Computed values

* InP (indium(III) phosphide) in No. 216, Ga substituting for P at the P core of a 30° Shockley partial, Burgers vector 1/6⟨112⟩, line along ⟨110⟩, glide plane (111), core structure: glide set, with its core atoms paired along the line, one defect per 16.7 Å of line: HSE06 on r²SCAN geometries (remark: not checked against measurements) ground-state charge of the core-segregated defect with EF at the middle of the band gap 0.00 e, most stable charge state in the bulk with the Fermi level at mid-gap 0.00 e, ε(0/-1) − E_VBM,bulk at the core 0.87 eV, ε(-1/-2) − E_VBM,bulk at the core 1.15 eV, bulk defect level (+1/0) above Ev 0.52 eV, bulk defect level (0/-1) above Ev 0.77 eV